DFT results

H trapped at a vacancy of C in cubic NbC (#225) (H in 6-fold Nb coordination) was studied in r2SCAN meta-GGA (remark: not checked against measurements), where its binding energy of interstitial H to the vacancy (positive if they attract, without zero-point energy) equals 1.96 eV and its binding energy of interstitial H to the vacancy (positive if they attract, with zero-point energy) equals 2.13 eV. H trapped at a vacancy of N in WN (Pm-3m) (H next to 4 W) was studied in r2SCAN+rVV10 on rescaled r2SCAN geometries (remark: not checked against measurements), where its binding energy of interstitial H to the vacancy (positive if they attract, without zero-point energy) equals 1.13 eV and its binding energy of interstitial H to the vacancy (positive if they attract, with zero-point energy from r2SCAN) equals 1.11 eV. H trapped at a vacancy of Si in orthorhombic IrSi (#62) (H in 2-fold Ir coordination) was studied in r2SCAN+rVV10 on rescaled r2SCAN geometries (remark: not checked against measurements), where its binding energy of interstitial H to the vacancy (positive if they attract, without zero-point energy) equals 1.21 eV and its binding energy of interstitial H to the vacancy (positive if they attract, with zero-point energy from r2SCAN) equals 1.16 eV. Within RPBE on rescaled r2SCAN geometries, H trapped at a vacancy of Al in cubic OsAl (#221) (H adjacent to 1 Os and 3 Al, one Os_Al antisite formed by Os vacating its own site) (remark: not checked against measurements; the lone vacancy reconstructs, with one Os atom moved from its own site to a site of Al) is found to have a binding energy of interstitial H to the vacancy (positive if they attract, without zero-point energy) of 0.85 eV and a binding energy of interstitial H to the vacancy (positive if they attract, with zero-point energy from r2SCAN) of 0.89 eV.